Calculated properties

r²SCAN gives Al1 Pt5 Si1 [P4/mmm, tetragonal] a shortest Pt–Si distance of 2.45 Å and a shortest Pt–Al distance of 2.76 Å.
r²SCAN gives Cu4 Hf1 Ti1 [Cmmm, orthorhombic] a nearest-neighbour spacing d(Cu–Cu) of 2.54 Å, a shortest Ti–Cu distance of 2.65 Å and a shortest Hf–Cu distance of 2.68 Å.